| Formula | Symmetry | Case | Theory | Result |
|---|---|---|---|---|
| monoclinic ordered Sn₀.₅Ge₀.₅F₂ | C2 | - | rev-vdW-DF2 | ρ_calc 4.37 g/cm³ |
| SnPO3F | Cc | - | DFT-PBEsol | ρ_calc 3.28 g/cm³ |
| KAg3S2 | P-3m1 | - | r2SCAN+rVV10 | ρ_calc 4.61 g/cm³; energy above the convex hull of competing phases 59 meV/atom; E_coh 3.20 eV per atom |
| triclinic Al2 Ge3 Mo1 Rh2 | P-1 | - | DFT-r2SCAN | ρ_calc 7.72 g/cm³; energy above the convex hull of competing phases 195 meV/atom; E_coh 4.86 eV per atom; DOS at EF 0.22 per eV per atom |
| monoclinic Ga1 In1 Li2 O4 | Pc | - | r2SCAN+rVV10 | ρ_calc 4.71 g/cm³; energy above the convex hull of competing phases 47 meV/atom; E_coh 4.62 eV per atom |
| cubic Cs1 Li1 O4 W1 | P2₁3 | without spin polarization | DFT-r2SCAN | ρ_calc 4.38 g/cm³; E_coh 5.51 eV per atom |
| KAlTiO4 | P63 | - | DFT-r2SCAN | ρ_calc 2.64 g/cm³; energy above the convex hull of competing phases 13 meV/atom; E_coh 5.98 eV per atom |
| Ba3Cd2Sb4 | C2/m | - | r2SCAN+rVV10 | ρ_calc 5.96 g/cm³; energy above the convex hull of competing phases -11 meV/atom; E_coh 3.24 eV per atom; DOS at EF 0.11 per eV per atom |
| hexagonal Mg3 N1 | P6₃/mmc | - | DFT-PBE | ρ_calc 2.06 g/cm³; energy above the convex hull of competing phases 90 meV/atom; E_coh 2.81 eV per atom; DOS at EF 0.28 per eV per atom |
| LiMgPt2Sb2 | P-4m2 | - | DFT-PBEsol | ρ_calc 9.25 g/cm³; DOS at EF 0.48 per eV per atom |
| hexagonal C1 F1 Hg1 O3 Rb1 | P-6m2 | - | DFT-r2SCAN | ρ_calc 5.66 g/cm³; energy above the convex hull of competing phases 42 meV/atom; E_coh 4.17 eV per atom |
| tetragonal H2 Li2 Pd1 | I4/mmm | - | DFT-r2SCAN | ρ_calc 4.15 g/cm³; energy above the convex hull of competing phases -37 meV/atom; E_coh 2.85 eV per atom; DOS at EF 0.07 per eV per atom |